LDA gives the point defect V_{Au}⁰ (next to 6 Au, 2 Ca and 6 La) in CaLa5Au6 (space group #12) (24-atom cell) a density of states within about 0.4 eV of the Fermi level of 0.946 states/eV per atom.
vdW-DF-cx gives an ultrathin sheet of SnAu2F8 (space group #2) (1 layer) an ionization potential of 8.9 eV.
PET-MAD-S 1.6+D3(BJ) (machine-learned potential) predicts that ordered Sn0.5Ge0.5TeS (space group #5) has a formation energy of -0.3 eV/atom.
r²SCAN gives the point defect Bi_{Ge} in gamma-Mg2GeO4 (1 in 8) a lattice constant a of 8.327 Å, a mean distance from the doped site to its 4 nearest neighbours of 2.092 Å and a change in volume per atom of 2.900 %.
LDA gives LaNiGeN(100) (space group #129) (7.6 Å film) a theoretical band gap of 0.0 eV.
LDA gives Li8Te3S (space group Pm-3m) (remark: doubtful: it includes the strain energy of another functional's geometry) an energy of mixing from Li2S and Li2Te in the Fm-3m structure of 27.54 meV/atom.
r²SCAN+D3(BJ) gives an ultrathin sheet of ordered W0.4Mo0.6S0.8Se1.2 (space group #8) (2 layers) (remark: doubtful) an ionization potential of 5.3 eV.
r²SCAN gives the point defect Te_{Se} in Ga2SSe2 (space group #44) (1 in 18) a substitution energy of 0.7 eV.
r²SCAN+SOC gives the point defect Zr_{Ti} (site 3 of 3) in Ti5B6 (space group #65) (1 in 20) a density of states within about 0.4 eV of the Fermi level of 0.447 states/eV per atom.
PET-OMat-S (machine-learned potential) predicts that the point defect Cd_{Al} (next to 6 Al, 3 Co, 2 Rh and 3 Ru) in RuRhCoAl3 (space group #156) (1 in 18) has a substitution energy of 2.8 eV.
revTPSS predicts that an ultrathin sheet of SrGe2As2 has an electron affinity of 3.7 eV.
r²SCAN+rVV10 predicts that ordered Ga0.8Al0.2As0.8Sb0.2(11-20) (space group #160) (8.1 Å film) has an ionization potential of 5.2 eV.